crystal  system  theory  remark  atomic s spin population ρ_s in the PAW sphere [electrons]  l = 1 projected spin population in the atom's PAW augmentation sphere [electrons]  on-site d spin population (PAW sphere) [electrons]
a-Ga-Zn-O (cation ratio Ga:Zn = 5:1)  Ga atom (neighbours O at 1.84, 1.86, 1.88 and 1.88 Å; nearest metal Ga at 3.08 Å; 4.24 Å from the defect) at an O vacancy (charge +1; the missing O was bonded to 3 Ga and 1 Zn; nearest metals Ga at 1.7 Å, Ga at 2.1 Å, Ga at 2.1 Å, Zn at 2.7 Å and Ga at 3.5 Å)  r2SCAN  a learned potential made the glass; this form is never the stable one in HSE06  0.004  0.003  0.001